We ran DFT-r2SCAN on Hg_{Ga} (site 1 of 5) in Ga5 In1 N6 (space group P3m1, no. 156) (substitution level 1/15) (remark: doubtful) and found that its M_tot per cell is 0.349 μB and its max. atomic spin moment m_s is 0.052 μB. We ran DFT-PBEsol on Br substituting for Se in a sheet of VSe2 (7.14% Br) (remark: doubtful) and found that its max. atomic spin moment m_s is 1.507 μB. When ordered Al₀.₇₅Ga₀.₂₅Sb (space group P4̄3m, no. 215) is calculated with PET-OMat-S (machine-learned potential), the modulus of rigidity (Hill average) is 28.99 GPa, the VRH-averaged elastic modulus E is 72.56 GPa, the energy relative to the composition-weighted average of GaSb and AlSb in their F4̄3m forms is 1.684 meV/atom, the isotropic Poisson ratio (VRH) is 0.252, the Vickers hardness H_V from an empirical formula is 4.378 GPa and the longitudinal wave velocity of the polycrystalline aggregate is 4.463 km/s. We ran PET-OMat-S (machine-learned potential) on Al2 Co1 Ni1 (space group P4/mmm, no. 123) and found that its volume is 12 Å3/atom. We ran DFT-PBEsol on Fe2 Ni3 (space group Immm, no. 71) and found that its density of electronic states g(E) within roughly 0.4 eV on either side of the Fermi level is 0.906 states/eV per atom, its spin polarisation of the electronic states near the Fermi level is -55.11 % and its max. atomic spin moment m_s is 2.666 μB. When neutral Mo_{W} in ordered W₀.₅Mo₀.₅O₃ (space group P4/n, no. 85) (simulation box of 32 atoms) is calculated with HSE06@PBE, the calculated widest gap in the density of states around E_F is 2.303 eV and the calculated E_gap (HOMO-LUMO) is 2.303 eV. When Ga_{Hg} in wurtzite HgS (substitution level 1/18) is calculated with DFT-PBE, the unit-cell edge length a is 4.227 Å, the c is 6.926 Å, the ⟨d_NN⟩ (dopant site, 4-fold coordination) is 2.355 Å and the relative variation of the volume per atom is -0.489 %. When ordered Si₀.₈₇₅Ge₀.₁₂₅ (space group P4̄3m, no. 215) is calculated with DFT-PBE, the compression modulus is 85 GPa.